We ran r2SCAN on monoclinic Pd12SnBiAs2 [P2/m] (remark: doubtful: it includes the strain energy of another functional's geometry) and found that its mixing energy relative to Pd6BiAs and Pd6SnAs in the R-3m structure is 4.423 meV/atom.